DFT results

Crystal & Symmetry & Case & Method & Calculated band gap [eV] \\
\hline
perovskite GdO3Sc & - & on the r2SCAN structure & r2SCAN0 & 7.37 \\
cubic F2Hg & #225 & - & vdW-DF-cx & 0.86 \\
antifluorite Mg2Pb & - & on the r2SCAN structure & G0W0@HSE06 & 0.38 \\
sanmartinite (O4WZn) & - & - & r2SCANh & 4.20 \\